When the ligand transfer O* + BBr3 → O-BBr2* + Br*, which hands Br to a top Zr atom (originally bonded to 6 O) on clean m-ZrO₂(1̄11) (lateral cell area of 1.33 nm²) is calculated with r²SCAN+rVV10 (remark: the ligand ends on another atom), the Br-Zr distance in the product between the atoms that were meant to bond is 5.46 Å and the length of the new B-O bond in the product is 1.31 Å.